Simulation summary

## aqueous-phase Si–H scission by OH⁻ in the Si(SiH3)3-H cluster model of Si, 1 further explicit water, etchant at 1 mol/L, associative path
r²SCAN-D4/SMD//B3LYP-D4 results
remark: this method missed its lab check; the change with temperature is unreliable; with so few waters the barrier may be far off
log10 k (Eyring, per bond, k in s⁻¹, 80 °C, 1 M etchant): 4.6

## Ge–H bond of the SiGe model cluster GeH(SiH3)2–H oxidized by aqueous H2O2 in the presence of NH3, 3 further explicit waters, etchant at 1 mol/L, its parts already together, one-step oxidation
ωB97M-V/SMD//B3LYP-D4 results
remark: this method missed its lab check; B3LYP-D4 and ωB97M-V disagree, so the saddle may be misplaced; probably too high, as this functional overestimates saddles with a long O-O bond; ωB97M-V's barriers for Ge and SiGe are far above those from measured etch rates
effective activation Gibbs energy at 25 °C (maximum rise above the lowest preceding minimum, reactants included): 153.9 kJ mol⁻¹
log10 of the per-bond transition state theory rate in s⁻¹ at 25 °C with 1 M preformed etchant complex: -14.2